{"formula": "F interstitial in an Ru(0001)-electroded amorphous Al2O3 stack", "case": "interface 2, 3.5 Å on the electrode side, density per area 10.5×10¹³ cm⁻²", "xc": "hybrid DFT (HSE06)", "remark": "one site in one model; run without spin; only its sign was checked against measurements", "shift of the metal/oxide barrier for electrons (positive toward higher effective work function) [eV]": -0.06}